First-principles data

the gas-phase dissociation NbS2 → NbS + S by r²SCAN-D4//ωB97X-D3(BJ) (remark: not checked against measurements) → bond dissociation energy at 0 K 5.06 eV
clean (111) surface of Rh, reaction AlHMe2 → AlMe2* + H* (dissociative adsorption), 0.99 nm² cell by r²SCAN+rVV10 (remark: not checked against measurements; r2SCAN+rVV10's magnetism here may be an artefact) → ΔE_rxn from the separated reactants to the product, at the most favourable site found -3.49 eV
clean (1̄11) surface of monoclinic HfO₂, ordered monolayer of the phosphonic acid C12H27O3P (R-PO(OH)2 → RPO3H* + H*, R = dodecyl, H* on a surface anion) by BEEF-vdW on rev-vdW-DF2 geometries (remark: not checked against measurements; a small difference, which magnifies errors; at one density or more, a proton has passed between the heads, so the equation gives their average form; at one density or more, protons moved, so the layer isn't quite the equation's product) → ΔE per added molecule (2.29 → 4.58 molecules/nm², ΔE < 0 favorable) -1.5 eV
alpha-Al2O3 (R-3c), interstitial F, in the lowest form on its migration path by DD-r²SCAN (remark: a rival form or path lies close; not checked against measurements) → relaxation volume at charge +1, Fermi level at the top of the valence band 11.7 Å^3, relaxation volume in charge state +1 with the Fermi level at the conduction band minimum 19.7 Å^3
HfGa2-type TiAl₂ by rev-vdW-DF2 → harmonic formation enthalpy at 298 K -0.436 eV/atom
HF₂⁻ attack on a Si(OSiH₃)₃-OH cluster representing SiO₂ with Si–O bond rupture in aqueous medium, 3 further explicit waters, etchant at 1 mol/L, associative path by ωB97M-V/SMD//B3LYP-D4 (remark: this method missed its lab check) → gas-phase ΔEel part of the activation Gibbs energy at 25 °C -105.4 kJ mol⁻¹, implicit solvation contribution to the free energy barrier at 25 °C 76.4 kJ mol⁻¹, zero-point vibrational energy (ZPVE) contribution to the Gibbs energy of activation at 25 °C 12.7 kJ mol⁻¹, thermal enthalpy term ΔH‡_therm of the Gibbs energy of activation at 25 °C -4.4 kJ mol⁻¹, -TΔS term in the Gibbs free energy barrier at 25 °C 67.3 kJ mol⁻¹
amorphous In-Ga-Zn-O (In:Ga:Zn = 1:3:2), In atom (bonded to 5 O; 3.84 Å from the defect) at an O vacancy (charge +2; the missing O was bonded to 3 Ga; nearest metals Ga at 1.7 Å, Ga at 1.9 Å, Zn at 3.1 Å, Zn at 3.3 Å and Ga at 3.4 Å) by DFT (r2SCAN) (remark: such values missed their lab check, which had only other elements; a learned potential made the glass; includes a lasting rearrangement of the glass) → ¹¹⁵In quadrupolar coupling constant C_Q -244 MHz, electric-field-gradient (EFG) asymmetry η 0.48
diamond cubic Si, Sb–Zn defect pair (SbSi–ZnSi), charge 0, spin 1/2, about Cs symmetry, nucleus: Si with 4 Si at 2.36 to 2.37 Å, 2.36 Å from the atom with the most spin, mean of 2 alike by DD-PBE0 on HSE06 geometries (remark: probably depends on the cell's size; the isotropic part lacks core polarization) → Fermi-contact hyperfine coupling a for silicon-29 -4.67 MHz, anisotropic HF interaction constant b for ²⁹Si (defined by A∥ = a + 2b) -4.39 MHz